With PBEsol, we obtain for the (11-20) surface of IrB3 (space group P-6m2) (7.3 Å film) a γ_surf of 2.3 J/m². With LDA, we obtain for Mn₃Co₂(110) (space group C2/m) (8.8 Å slab) (remark: doubtful: it includes the strain energy of another functional's geometry) a γ_surf of 4.3 J/m². Calculations on Cs₂HgF₆(110) (space group Fm3̄m) (12.8 Å slab) with PBEsol yield a γ_surf of 0.1 J/m². With PET-OMAD-S (machine-learned potential), we obtain for the (100) surface of Ti3Ag (space group P4/nmm) (4.3 Å film) (remark: doubtful: the cell's symmetry or starting geometry may have kept it from a lower structure) a γ_surf of 1.9 J/m². With HSE06, we obtain for trirutile-type MgBi₂O₆(001) (9.8 Å slab) a γ_surf of 1.5 J/m². Calculations on Sc₅Pt₄Ga(110) (space group P4/mmm) (7.0 Å slab) with PET-MAD-S 1.6 (machine-learned potential) yield a γ_surf of 1.2 J/m². Calculations on Pt₈Ni(100) (space group I4/mmm) (4.1 Å slab) with HSE06 (remark: doubtful: it includes the strain energy of another functional's geometry) yield a γ_surf of 2.0 J/m². Calculations on BaCuSn₃(100) (space group I4mm) (7.3 Å slab) with PBEsol yield a γ_surf of 0.6 J/m². Calculations on ZrTiGeSi₃(100) (space group C2) (8.7 Å slab) with LDA (remark: doubtful: it includes the strain energy of another functional's geometry) yield a γ_surf of 1.7 J/m². Calculations on NiAg₂Zn₅(100) (space group I4/mmm) (4.0 Å slab) with MACE-MPA-0 (machine-learned potential) yield a γ_surf of 0.9 J/m². With PBEsol, we obtain for Mg₂YGa₄(001) (space group C2/c) (5.7 Å slab) a γ_surf of 1.0 J/m². Calculations on the (11-20) surface of ZrInSeS (space group R3m) (3.6 Å film) with PET-OMat-S (machine-learned potential) yield a γ_surf of 0.4 J/m².